Computed values

Task: estimate the r²SCAN result for an O atom (bonded to 2 In, 1 Ga and 1 Zn at 1.87 to 2.38 Å) in amorphous In-Ga-Zn-O (In:Ga:Zn = 2:1:2) (defect-free, quenched sample 5) (remark: such values missed their lab check; a learned potential made the glass).
Answer: oxygen-17 quadrupolar coupling C_Q 3.57 MHz and electric-field-gradient (EFG) asymmetry η 0.48

Q: What does HSE06 on r2SCAN geometries give for an O atom (bonded to 1 In and 2 Ga; 3.58 Å from the defect) at an O vacancy holding two H (charge 0; as two H on metals; the missing O was bonded to 1 In and 2 Ga; nearest metals Ga at 1.6 Å, Ga at 2.1 Å, In at 2.4 Å, Ga at 3.2 Å and Ga at 3.6 Å) in indium gallium oxide (amorphous, 1 In per 5 Ga) (remark: such values missed their lab check; a learned potential made the glass)?
A: The oxygen-17 quadrupolar coupling C_Q is 5.16 MHz.

Task: estimate the HSE06 on r2SCAN geometries result for an O atom (bonded to 1 Ga and 3 Zn; 3.63 Å from the defect) at interstitial H (charge -1; as H on metal; nearest metals Zn at 1.6 Å, Zn at 1.7 Å, Zn at 2.9 Å, Zn at 3.1 Å and Zn at 3.2 Å) in amorphous In-Ga-Zn-O (In:Ga:Zn = 1:3:6) (remark: such values missed their lab check; a learned potential made the glass; usually not the lowest form at this charge; includes a lasting rearrangement of the glass; the sign means little, as η is near 1).
Answer: oxygen-17 quadrupolar coupling C_Q -3.92 MHz

Q: What does r²SCAN give for an O atom (of a hydroxyl; neighbours Ga at 1.91 Å (which has 4 O), Zn at 2.00 Å (4 O), In at 2.47 Å (7 O); H at 0.981 Å; 0.98 Å from the defect) at interstitial H (charge -1; as a hydroxyl; nearest metals Ga at 2.2 Å, Zn at 2.3 Å, In at 2.4 Å, In at 3.0 Å and In at 3.0 Å) in amorphous In-Ga-Zn-O (In:Ga:Zn = 2:1:1) (remark: such values missed their lab check; a learned potential made the glass; it may ionize in a larger cell; metals trap two of the electrons, and in HSE06 such forms are almost never as stable as charge +1)?
A: The oxygen-17 quadrupolar coupling C_Q is -5.46 MHz and the electric-field-gradient (EFG) asymmetry η is 0.31.

Q: What does HSE06 on r2SCAN geometries give for an O atom (bonded to 1 In and 2 Ga at 1.82 to 2.17 Å) in amorphous In-Ga-Zn-O (In:Ga:Zn = 2:3:1) (defect-free, quenched sample 8) (remark: such values missed their lab check; a learned potential made the glass)?
A: The oxygen-17 quadrupolar coupling C_Q is 5.03 MHz.

Task: estimate the LAK on r2SCAN geometries result for an O atom (bonded to 3 Ga; 1.94 Å from the defect) at an O vacancy with one H 2.9 Å away (charge -1; as H on metal; the missing O was bonded to 3 Ga; the metals nearest to the vacant site are Ga at 1.6 Å, Ga at 1.6 Å, Ga at 2.1 Å, Ga at 3.4 Å and Ga at 3.4 Å) in gallium zinc oxide (amorphous, 5 Ga per 1 Zn) (remark: such values missed their lab check; a learned potential made the glass; metals trap two of the electrons).
Answer: oxygen-17 quadrupolar coupling C_Q 3.64 MHz

Q: What does r²SCAN give for an O atom (bonded to 2 In, 1 Ga and 1 Zn; 3.36 Å from the defect) at an O vacancy holding one H (charge +1; as H on metal; the missing O was bonded to 2 In, 1 Ga and 1 Zn; nearest metals Ga at 1.9 Å, In at 2.3 Å, Zn at 2.5 Å, In at 2.7 Å and In at 3.9 Å) in amorphous In-Ga-Zn-O (In:Ga:Zn = 4:1:1) (remark: such values missed their lab check; a learned potential made the glass; the sign means little, as η is near 1)?
A: The oxygen-17 quadrupolar coupling C_Q is -1.62 MHz and the electric-field-gradient (EFG) asymmetry η is 0.92.

Task: estimate the LAK on r2SCAN geometries result for an O atom (bonded to 1 Ga and 2 Zn; 3.76 Å from the defect) at an O vacancy holding one H (charge +1; as H on metal; the missing O was bonded to 1 Ga and 3 Zn; nearest metals Zn at 1.9 Å, Ga at 2.0 Å, Zn at 2.0 Å, Zn at 2.4 Å and Zn at 3.1 Å) in gallium zinc oxide (amorphous, 1 Ga per 5 Zn) (remark: such values missed their lab check; a learned potential made the glass).
Answer: oxygen-17 quadrupolar coupling C_Q 4.96 MHz

Task: estimate the HSE06 on r2SCAN geometries result for an O atom (bonded to 1 In and 2 Ga; 3.62 Å from the defect) at an O vacancy (charge +2; the missing O was bonded to 1 In, 1 Ga and 1 Zn; nearest metals In at 2.1 Å, Ga at 2.1 Å, Zn at 2.4 Å, In at 3.2 Å and Ga at 3.3 Å) in amorphous In-Ga-Zn-O (In:Ga:Zn = 3:1:1) (remark: such values missed their lab check; a learned potential made the glass).
Answer: oxygen-17 quadrupolar coupling C_Q 5.46 MHz

Task: estimate the HSE06 on r2SCAN geometries result for an O atom (bonded to 2 In and 1 Zn; 2.85 Å from the defect) at an O vacancy (charge +2; the missing O was bonded to 4 In; nearest metals In at 2.0 Å, In at 2.5 Å, In at 2.9 Å, In at 3.0 Å and Zn at 3.2 Å) in indium zinc oxide (amorphous, 5 In per 1 Zn) (remark: such values missed their lab check; a learned potential made the glass; includes a lasting rearrangement of the glass).
Answer: oxygen-17 quadrupolar coupling C_Q 5.38 MHz

Task: estimate the r²SCAN result for an O atom (bonded to 1 In, 1 Ga and 1 Zn; 3.65 Å from the defect) at an O vacancy holding one H (charge -1; as H on metal; the missing O was bonded to 2 Ga and 1 Zn; nearest metals Ga at 1.4 Å, Zn at 1.9 Å, Ga at 2.3 Å, Ga at 3.0 Å and Zn at 3.4 Å) in InGaZnO4 with an amorphous structure (remark: such values missed their lab check; a learned potential made the glass; it may ionize in a larger cell; metals trap two of the electrons, and in HSE06 such forms are almost never as stable as charge +1).
Answer: oxygen-17 quadrupolar coupling C_Q 4.94 MHz and electric-field-gradient (EFG) asymmetry η 0.83

Q: What does HSE06 on r2SCAN geometries give for an O atom (bonded to 1 Ga and 3 Zn; 3.17 Å from the defect) at an O vacancy holding two H (charge 0; as two H on metals; the missing O was bonded to 1 Ga and 2 Zn; nearest metals Ga at 1.8 Å, Zn at 2.0 Å, Zn at 2.1 Å, Zn at 2.8 Å and Zn at 3.7 Å) in gallium zinc oxide (amorphous, 1 Ga per 1 Zn) (remark: such values missed their lab check; a learned potential made the glass)?
A: The oxygen-17 quadrupolar coupling C_Q is -2.70 MHz.

Q: What does LAK on r2SCAN geometries give for an O atom (of a hydroxyl; neighbours In at 2.21 Å (which has 5 O), In at 2.30 Å (5 O), In at 2.37 Å (6 O); H at 0.988 Å; 0.99 Å from the defect) at interstitial H (charge -1; as a hydroxyl; nearest metals In at 2.3 Å, In at 2.6 Å, In at 2.7 Å, In at 2.9 Å and In at 3.0 Å) in In2O3 with an amorphous structure (remark: such values missed their lab check; a learned potential made the glass; metals trap two of the electrons, and in HSE06 such forms are almost never as stable as charge +1; includes a lasting rearrangement of the glass)?
A: The oxygen-17 quadrupolar coupling C_Q is -6.35 MHz and the electric-field-gradient (EFG) asymmetry η is 0.38.

Q: What does r²SCAN give for an O atom (bonded to 2 In and 2 Ga; 3.67 Å from the defect) at an O vacancy (charge 0; the missing O was bonded to 2 In and 2 Ga; nearest metals Ga at 1.3 Å, In at 1.9 Å, In at 2.2 Å, Ga at 2.6 Å and Ga at 3.6 Å) in indium gallium oxide (amorphous, 1 In per 1 Ga) (remark: such values missed their lab check; a learned potential made the glass)?
A: The oxygen-17 quadrupolar coupling C_Q is -2.38 MHz and the electric-field-gradient (EFG) asymmetry η is 0.65.

Task: estimate the HSE06 on r2SCAN geometries result for an O atom (bonded to 2 Ga and 1 Zn at 1.82 to 1.98 Å) (the higher in coupling of 2 such) in gallium zinc oxide (amorphous, 2 Ga per 1 Zn) (defect-free, quenched sample 3) (remark: such values missed their lab check; a learned potential made the glass).
Answer: oxygen-17 quadrupolar coupling C_Q 5.55 MHz

Task: estimate the r²SCAN result for an O atom (bonded to 3 Ga at 1.85 to 2.28 Å) in indium gallium oxide (amorphous, 1 In per 2 Ga) (defect-free, quenched sample 6) (remark: such values missed their lab check; a learned potential made the glass; the sign means little, as η is near 1).
Answer: oxygen-17 quadrupolar coupling C_Q -4.84 MHz and electric-field-gradient (EFG) asymmetry η 0.97